Calculated properties

BLYP run on 2H-tin(IV) sulfide in P-3m1, #164 (remark: it relaxed far from the starting structure) finished: highest zone-center phonon frequency with LO-TO splitting = 320 1/cm
PBE run on cubic cuprous nitride finished: highest zone-center phonon frequency with LO-TO splitting = 636 1/cm, long-wavelength LO phonon frequency ωLO = 636 1/cm